* Ti(CH$_3$)$_2$ adsorbed on C54-TiSi$_2$(111) with Si termination: rev-vdW-DF2 shortest bond from adsorbate Ti to surface Si 2.58 Å, shortest bond from adsorbate Ti to surface Ti 2.72 Å, shortest bond from adsorbate C to surface Si 1.99 Å, longest Ti-C bond length within the adsorbate 2.55 Å, longest C-H bond length within the adsorbate 1.11 Å